Simulation summary

Formula & System & Functional & Remark & QCC C_Q for In-115 [MHz] \\
\hline
low-density amorphous InGaZnO4 (5.53 g/cm³) & In atom (bonded to 5 O; to 4 O without the defect; 3.88 Å from the defect) at interstitial H (charge +1; as a hydroxyl; nearest metals Zn at 2.4 Å, In at 2.6 Å, In at 2.7 Å, Ga at 2.9 Å and In at 3.4 Å) & HSE06 on r2SCAN geometries & such values missed their lab check, which had only other elements; a learned potential made the glass; includes a lasting rearrangement of the glass & -225 \\